At the CCSD(T)//ωB97X-D3(BJ) level, the gas-phase dissociative ionization e⁻ + HfFCl → HfCl + F⁺ + 2 e⁻ (remark: not checked against measurements; spin-contaminated) shows a 0 K thermochemical threshold energy of 24.12 eV.
At the r²SCAN-D4//ωB97X-D3(BJ) level, the electron-induced dipolar dissociation of gaseous IrOBr3 into O⁻ and IrBr3⁺ (remark: not checked against measurements; a ground state's spin is unsure) shows a 0 K thermochemical threshold energy of 11.63 eV.
According to ωB97M-V//ωB97X-D3(BJ), the unimolecular decomposition of the isolated GeH3(SiH3) cation to GeH3 + SiH3⁺ (remark: not checked against measurements) has a dissociation energy at 0 K of 1.66 eV.
According to HSE06 on r²SCAN geometries, an In atom (bonded to 5 O; 2.89 Å from the defect) at an O vacancy holding one H (charge +1; as H on metal; the missing O was bonded to 1 In, 1 Ga and 2 Zn; nearest metals Zn at 2.0 Å, Zn at 2.0 Å, Ga at 2.2 Å, In at 2.9 Å and Zn at 3.1 Å) in amorphous In-Ga-Zn oxide (In:Ga:Zn = 2:1:2) (remark: such values missed their lab check, which had only other elements; a learned potential made the glass; includes a lasting rearrangement of the glass) has a ¹¹⁵In quadrupolar coupling constant C_Q of 238 MHz.
According to ωB97M-V//ωB97X-D3(BJ), gaseous TaFCl (name: chlorofluorotantalum) (remark: a ground state's spin is unsure) has an energy change on structural relaxation of the cation after vertical ionization of -0.52 eV and an energy change on structural relaxation of the anion after vertical electron attachment of -0.02 eV.
According to r2SCAN, B at the Ir/TiN coincidence phase boundary with (111) planes facing each other and N-terminated TiN (most stable site, solute coverage 1 atom per 1.02 nm², 16:13 coincidence cell, 13.9° rotation, TiN strained 0.8% and 0.8%) (remark: an idealized interface, with no sites tried inside the TiN) has a distance from the B solute to the nearest N atom of 1.37 angstrom, a Bader charge of the B solute of 1.34 e and an atomic volume of the B solute (Voronoi) of 16.3 Å^3.
According to r2SCAN, an In atom (neighbours O at 2.06, 2.10, 2.11, 2.12 and 2.29 Å; nearest metal Ga at 3.06 Å; 2.41 Å from the defect) at an O vacancy (charge +2; the missing O was bonded to 3 In and 1 Zn; nearest metals In at 2.4 Å, In at 2.5 Å, In at 2.6 Å, Zn at 2.8 Å and In at 3.5 Å) in amorphous multicomponent oxide with In, Ga and Zn cations in a mole ratio of 3:1:2 (remark: such values missed their lab check, which had only other elements; a learned potential made the glass) has a ¹¹⁵In quadrupolar coupling constant C_Q of 311 MHz and an asymmetry parameter η of the electric field gradient tensor of 0.55.
According to PBE0-D3(BJ), the gas-phase reaction PdCp(allyl) + NH3 → Pd(allyl)(NH2) + CpH (remark: not checked against measurements; the saddle lies below the separated products; the barrier from the reactants' complex may be much higher) has a single-step enthalpy barrier at 298 K from separated reactants of 73.5 kJ/mol and an entropy of activation at 298 K and 1 bar (elementary step, from separated reactants) of -153 J/(mol K).